- the reaction SiH2Br* → SiH2* + Br* on Sc/Si-terminated ScSi(010) (axes c < a < b): harmonic transition-state theory on r2SCAN+rVV10//rev-vdW-DF2 (remark: the same calculation in rev-vdW-DF2 missed its lab check on barriers; no saddle was found on the path) log10 of the backward rate constant in s⁻¹ (300 °C, per site at unit coverages) 5.6